cyclo[CCHCHCHCH] adsorbed on Al-terminated RuAl(100) precovered with 3.7 I per nm², 1.07 nm² cell
functional: rev-vdW-DF2
closest C(ads)–Al(surf) contact: 2.02 Å
maximum C–C bond distance in the adsorbate: 1.45 Å
longest C–H bond in the adsorbed species: 1.10 Å

4-atom tin cluster on the bare (0001) face of β-Si₃N₄, most stable cluster geometry obtained, surface reaction not included
functional: HSE06+D3(BJ)//r2SCAN+rVV10
remark: the same calculation in r2SCAN+rVV10 missed its lab check; the surface is metastable, as it has a lower form
energy released per atom when isolated adatoms aggregate into the cluster (positive if exothermic): 0.40 eV
per-atom atomization energy of the supported cluster, to free atoms and the bare surface: 4.53 eV
dissociation energy into adsorbed 2-atom and 2-atom clusters: 0.55 eV

baddeleyite-type hafnium dioxide, Ca_Hf–Si_Hf, charge -2, atom: O with 1 Si at 1.62 Å, 1 Hf at 2.01 Å and 1 Ca at 2.30 Å, 1.6 Å from the defect
functional: PBEsol ΔSCF on r2SCAN geometries
remark: such values missed their lab check
ΔEB(O 1s) relative to the same site in the perfect lattice: 0.16 eV
O 1s core-level binding energy shift relative to the average over O sites in the perfect crystal: -0.07 eV

α-quartz germanium oxide [P3₁21], Hᵢ defect, spin state with total moment 1 μB for defect charge 0 and 0 μB for defect charge -1
functional: DD-r2SCAN + one-dimensional multiphonon theory with HSE06 coupling
remark: one charge is never the lowest (negative U); one vibration describes it poorly; near or past the s-wave limit, so it only shows fast capture; such values missed their lab check badly, and real capture can be far faster
electron capture cross-section σn at 300 K via direct multiphonon emission, defect charge q = 0 before capture: 7e-13 cm²

*Al(CH₃)₂ → *Al(CH₃) + *CH₃ on the Al-terminated (101̄1) facet of Ni₂Al₃
functional: harmonic transition-state theory on RPBE//rev-vdW-DF2
decadic logarithm of the forward rate coefficient in s⁻¹ at 200 °C: 12.8
decadic logarithm of the forward rate coefficient in s⁻¹ at 300 °C: 12.8
decadic logarithm of the forward rate coefficient in s⁻¹ at 400 °C: 12.9
log10 of the reverse reaction rate per site in s⁻¹ at unit coverages and 300 °C: 5.5

shorted capacitor of wurtzite Al0.67Sc0.33N (0001) on Mo(110) and under Ru(0001), 8 cation planes thick, ordered alloy with zigzag chains of the rarer cation, bcc Mo and hcp Ru strained to fit the film, abrupt single-domain model, polarized toward the top interface, planes counted from the interface that the polarization points away from
functional: r2SCAN+rVV10
remark: not checked against measurements
out-of-plane polar cation–anion displacement in cation layer 1: 0.55 Å
out-of-plane polar cation–anion displacement in cation layer 2: 0.52 Å
out-of-plane polar cation–anion displacement in cation layer 3: 0.52 Å
out-of-plane polar cation–anion displacement in cation layer 4: 0.52 Å
out-of-plane polar cation–anion displacement in cation layer 5: 0.52 Å
out-of-plane polar cation–anion displacement in cation layer 6: 0.52 Å

wurtzite AlN with 16.7% Zn and 16.7% Si on the cation sublattice, (0001) film, biaxial strain ε = -2%, one Al₃₂Zn₈Si₈N₄₈ quasirandom cell, lowest-lying unconstrained +P to −P path found, 48 f.u.
functional: HSE06 on r2SCAN+rVV10 geometries
remark: not checked against measurements
energy barrier for polarization reversal: 93.9 meV per formula unit

molybdenum [Im3̄m], decohesion at a (100) layer of gallium atoms substituting for molybdenum, gallium sheet concentration 2.52/nm², equivalent to 1 in every 4 primitive planar cells, neutral supercell, split at an interlayer distance of 1.58 Å
functional: r2SCAN
remark: this method missed its lab check; r2SCAN probably overstates the clean faces' magnetism
change in relaxed cleavage energy per gallium atom (energy of segregation from the crystal to the cleaved surface, negative means embrittlement): -1.82 eV
relative change in relaxed W_sep vs. the pure crystal: -10.8 %

substitutional zinc on an niobium site in a-NbN, averaged over sites
functional: r2SCAN
remark: a learned potential made the glass
Bader effective charge of Zn, positive for electron loss: 0.71 e
Bader volume of Zn: 11.3 Å³
atomic magnetic moment of Zn: 0 μ_B
first-neighbour distance of the Zn atom: 2.10 Å

cassiterite (tin(IV) oxide), Zn_Sn defect, charge +2, spin 2, about C2v symmetry, nucleus: O with 2 Sn at 2.16 Å and 1 Zn at 2.33 Å, with the most spin, mean of 2 alike
functional: HSE06
remark: a lower, rearranged state exists
isotropic hyperfine interaction with the oxygen-17 nucleus: -12.2 MHz
A_dip(¹⁷O) (A∥ = A_iso + 2A_dip): -33.8 MHz
¹⁷O quadrupole coupling constant: -14.3 MHz
quadrupolar asymmetry parameter ηQ: 0.35
∫(ρ↑ − ρ↓) dV over the atom's Voronoi cell: 0.936 electrons
site-projected net spin of s character (PAW sphere): 0.013 electrons

attack of aqueous F⁻ on the oxide of SiGe (modeled by the Ge(OH)F₂-OSiH₃ cluster) with rupture of the Ge–O bond, with 3 extra explicit water molecules and 1 M etchant, via an associative route
functional: PBE0-D3(BJ)/SMD//B3LYP-D4
remark: this method missed its lab check
relative Gibbs energy of the pre-reactive complex (25 °C, separated reactants as zero): 15.0 kJ/mol
G(TS1) − G(separated reactants) for Ge–O formation at 25 °C: 17.1 kJ/mol
ΔG of the first intermediate (adduct) vs. separated reactants at 25 °C: -9.2 kJ/mol
ΔG(IM2) relative to isolated reactants (adduct, T = 25 °C): -27.2 kJ/mol
relative Gibbs energy of TS3 at 25 °C (Ge-F bond formation and H transfer, separated reactants = 0): 12.0 kJ/mol
Gibbs free energy of the third intermediate (adduct) relative to the separated reactants at 25 °C: 4.2 kJ/mol

silicon(IV) oxide [P4₂/mnm], rutile-type, pulled along [100] with all other stress components at zero
functional: r2SCAN
lowest normal-mode frequency of a small supercell at tensile strain ε = 10% (centre-of-mass translations omitted, negative for an unstable mode): 3.45 THz